Computed values

hexagonal Nb3AsTe3 in P63/m, #176, Pb on the As site (Pb(As)), 1 of 6 replaced | MGGAC | electronic DOS in a window of about ±0.4 eV centered on the Fermi energy: 0.424 states/eV per atom
Ba4SeTe3 in Cmmm, neutral Ba vacancy (next to 2 Se and 4 Te), 32-atom cell | vdW-DF2 (remark: doubtful: the moment doesn't fit the electron count, so bands are partly filled on this k-mesh) | cell spin magnetic moment: 1.18 Bohr magnetons | maximum site-projected spin moment: 0.297 Bohr magnetons
orthorhombic BaSr2Pd2 intermetallic in Cmc21, #36, (100) slab, 8.9 Å thick film | HSE | calculated bandgap: 0.00 eV
cubic HfCrRuAl intermetallic in F-43m, #216, Mo on the Cr site (Mo(Cr)), 1 of 8 replaced | GAM | substitution energy E_sub: 0.94 eV